In2CuAuSi4 [P3m1] was studied in PET-MAD-S 1.6 (machine-learned potential), where its formation energy equals 0.30 eV per atom.
Within SevenNet-l3i5 (machine-learned potential), GaAg3 [P63/mmc] is found to have a formation energy of -0.02 eV per atom.
BiSnTe3 [P-31m] was studied in rev-vdW-DF2, where its formation energy equals -0.15 eV per atom.
Sc5C [R-3m] was studied in r2SCAN, where its formation energy equals -0.27 eV per atom.
Within LAK, Ba3SrPo4 [Pm-3m] is found to have a formation energy of -1.66 eV per atom.
Within MS-B86bl, PdMg2Sr [Cmcm] (remark: doubtful: it includes the strain energy of another functional's geometry) is found to have a formation energy of -0.43 eV per atom.
Hg5SSeTe3 [R3m] was studied in r2SCAN, where its formation energy equals -0.18 eV per atom.
Within optB86b-vdW, Ni2Te [Cmcm] (remark: doubtful: it includes the strain energy of another functional's geometry) is found to have a formation energy of -0.07 eV per atom.
Within SCAN, MoTa2Te6 [C2/m] (remark: doubtful: it includes the strain energy of another functional's geometry) is found to have a formation energy of -0.30 eV per atom.
Pd4CdO8 [R-3m] was studied in SevenNet-l3i5 (machine-learned potential), where its formation energy equals -0.40 eV per atom.
Within r2SCAN, Mn3NbTi2 [P4/mmm] is found to have a formation energy of -0.04 eV per atom.
TlSc3O [Pm-3m] was studied in PBEsol, where its formation energy equals -1.54 eV per atom.
Pb2MgSi2O7 [P-421m] was studied in r2SCAN, where its formation energy equals -2.52 eV per atom.
Within MACE-MPA-0 (machine-learned potential), LaGaH6 [R-3m] is found to have a formation energy of -0.19 eV per atom.
Within r2SCAN, Hg2GeTe4 [I-42m] is found to have a formation energy of -0.13 eV per atom.
Within SOGGA11, Co2NiNb [P4/mmm] (remark: doubtful: it includes the strain energy of another functional's geometry) is found to have a formation energy of -0.18 eV per atom.